DFT results

When a 3-atom Pt cluster on θ-TaN(0001), with a full layer of NH in the places of the next N (lowest heaped or upright form) is calculated with DFT-PBEsol (remark: an idealized termination), the shortest Pt-Pt distance within the cluster is 2.42 Å, the shortest distance to a surface N atom is 2.10 Å, the net Bader charge on the cluster is -0.17 e, the net Hirshfeld spin moment on the cluster is 0.0 μB and the adhesion energy against the free cluster frozen in this shape (positive if bound) is 2.72 eV.